Compound  Case  Method  Remark  Result
CHCHCHC* → CHCHCC* + H* on the Si-terminated CoSi2(111) surface  -  harmonic transition-state theory on RPBE//rev-vdW-DF2  -  log10 k_fwd (s⁻¹) at 200 °C -1.9; log10 k_fwd (s⁻¹) at 300 °C 0.8; log10 k_fwd (s⁻¹) at 400 °C 2.7; log10 of the reverse rate constant in s⁻¹ at 300 °C, per site at unit coverages 5.2
dissociation of adsorbed CH3CHO into adsorbed CH2CHO and H on Mo(110)  -  harmonic transition-state theory on optB88-vdW//rev-vdW-DF2  the same calculation in rev-vdW-DF2 missed its lab check on barriers  log10 k_fwd (s⁻¹) at 200 °C 9.6; log10 k_fwd (s⁻¹) at 300 °C 10.1; log10 k_fwd (s⁻¹) at 400 °C 10.5; log10 of the reverse rate constant in s⁻¹ at 300 °C, per site at unit coverages 5.6; log10 of the reactive sticking coefficient at 300 °C 0.0
Rh(CH3)(CO)2* → Rh(CO)2* + CH3* on Rh(111)  -  harmonic transition-state theory on rev-vdW-DF2  this method missed its lab check on barriers  log10 k_fwd (s⁻¹) at 200 °C 10.0; log10 k_fwd (s⁻¹) at 300 °C 10.4; log10 k_fwd (s⁻¹) at 400 °C 10.7; log10 of the reverse rate constant in s⁻¹ at 300 °C, per site at unit coverages 9.3
CHCHCHCCHCH* → CHCHCHC* + C2H2* on Ru(10-11)  -  harmonic transition-state theory on optB88-vdW//rev-vdW-DF2  the same calculation in rev-vdW-DF2 missed its lab check on barriers  log10 k_fwd (s⁻¹) at 200 °C 5.3; log10 k_fwd (s⁻¹) at 300 °C 6.7; log10 k_fwd (s⁻¹) at 400 °C 7.6; log10 of the reverse rate constant in s⁻¹ at 300 °C, per site at unit coverages 1.3
surface reaction Al(CH3CH(CH2)CH3)2Br(ads) → Al(CH3CH(CH2)CH3)Br(ads) + CH3CH(CH2)CH3(ads) on γ-TiAl(110) with Al termination  -  harmonic transition-state theory on optB88-vdW//rev-vdW-DF2  the same calculation in rev-vdW-DF2 missed its lab check on barriers  log10 k_fwd (s⁻¹) at 200 °C 12.2; log10 k_fwd (s⁻¹) at 300 °C 12.3; log10 k_fwd (s⁻¹) at 400 °C 12.4; log10 of the reverse rate constant in s⁻¹ at 300 °C, per site at unit coverages 10.0; log10 of the reactive sticking coefficient at 300 °C 0.0
reaction Hf(N(CH3)2)(NH2)* → Hf(N(CH3)2)* + NH2* on Hf/N-terminated HfN(100)  -  harmonic transition-state theory on optB88-vdW//rev-vdW-DF2  the same calculation in rev-vdW-DF2 missed its lab check on barriers; the program warned about an electronic state  log10 k_fwd (s⁻¹) at 200 °C -1.7; log10 k_fwd (s⁻¹) at 300 °C 0.8; log10 k_fwd (s⁻¹) at 400 °C 2.6; log10 of the reverse rate constant in s⁻¹ at 300 °C, per site at unit coverages 12.9
AlH2(Me-amd)* decomposition to AlH2* and Me-amd* on Ir(111)  Me-amd: N,N'-dimethylacetamidinate  harmonic transition-state theory on rev-vdW-DF2  this method missed its lab check on barriers; a bond is so stretched that an adsorbate may be little more than its pieces  log10 k_fwd (s⁻¹) at 200 °C 3.0; log10 k_fwd (s⁻¹) at 300 °C 4.1; log10 k_fwd (s⁻¹) at 400 °C 5.0; log10 of the reverse rate constant in s⁻¹ at 300 °C, per site at unit coverages 9.9
reaction Al(C2H5)(EtCp)* → Al(C2H5)* + (EtCp)* on Al/Ir-terminated IrAl(110)  -  harmonic transition-state theory on RPBE//rev-vdW-DF2  -  log10 k_fwd (s⁻¹) at 200 °C 10.1; log10 k_fwd (s⁻¹) at 300 °C 10.8; log10 k_fwd (s⁻¹) at 400 °C 11.2; log10 of the reverse rate constant in s⁻¹ at 300 °C, per site at unit coverages 7.0
the reaction CH3C* → CH2C* + H* on Si-terminated IrSi(011) (axes b < a < c)  -  harmonic transition-state theory on r2SCAN+rVV10//rev-vdW-DF2  the same calculation in rev-vdW-DF2 missed its lab check on barriers  log10 k_fwd (s⁻¹) at 200 °C 7.2; log10 k_fwd (s⁻¹) at 300 °C 8.0; log10 k_fwd (s⁻¹) at 400 °C 8.6; log10 of the reverse rate constant in s⁻¹ at 300 °C, per site at unit coverages 6.8
fragmentation of the adsorbed Al(acac)I complex into surface-bound AlI and acac species on RhAl(110) terminated by a layer of aluminum and rhodium atoms  acac: acetylacetonate  harmonic transition-state theory on rev-vdW-DF2  this method missed its lab check on barriers; a pose with a barely broken bond is lower  log10 k_fwd (s⁻¹) at 200 °C -4.7; log10 k_fwd (s⁻¹) at 300 °C -1.6; log10 k_fwd (s⁻¹) at 400 °C 0.6
dissociation of adsorbed SiBrCl2 into adsorbed SiCl2 and Br on Si/Ti-terminated C54 TiSi2(131) (a < b < c setting)  -  harmonic transition-state theory on r2SCAN+rVV10//rev-vdW-DF2  the same calculation in rev-vdW-DF2 missed its lab check on barriers  log10 k_fwd (s⁻¹) at 200 °C 12.1; log10 k_fwd (s⁻¹) at 300 °C 12.2; log10 k_fwd (s⁻¹) at 400 °C 12.3; log10 of the reverse rate constant in s⁻¹ at 300 °C, per site at unit coverages 0.8
the reaction CH3CH2CH3* → CH3CH2CH2* + H* on Ni/Si-terminated NiSi(010) (axes b < a < c)  -  harmonic transition-state theory on r2SCAN+rVV10//rev-vdW-DF2  the same calculation in rev-vdW-DF2 missed its lab check on barriers  log10 k_fwd (s⁻¹) at 200 °C -0.6; log10 k_fwd (s⁻¹) at 300 °C 1.6; log10 k_fwd (s⁻¹) at 400 °C 3.1; log10 of the reverse rate constant in s⁻¹ at 300 °C, per site at unit coverages -4.8; log10 of the reactive sticking coefficient at 300 °C -10.6